Calculated properties

1T-HfS<sub>2</sub> (space group P-3m1), chromium on the hafnium site (Cr<sub>Hf</sub>)
functional: DFT-HSE06
distance from the Cr atom to its nearest neighbour, S (charge 0): 2.44 Å
displacement of the Cr atom from the lattice site (charge 0): 0.01 Å
distance from the Cr atom to its nearest neighbour, S (charge -1): 2.45 Å
displacement of the Cr atom from the lattice site (charge -1): 0.00 Å

2H-WS<sub>2</sub>, chromium on the tungsten site (Cr<sub>W</sub>)
functional: DD-RSH-CAM
distance from the Cr atom to its nearest neighbour, S (charge 0): 2.35 Å
displacement of the Cr atom from the lattice site (charge 0): 0.01 Å
distance from the Cr atom to its nearest neighbour, S (charge -1): 2.35 Å
displacement of the Cr atom from the lattice site (charge -1): 0.10 Å
distance from the Cr atom to its nearest neighbour, S (charge -2): 2.35 Å
displacement of the Cr atom from the lattice site (charge -2): 0.10 Å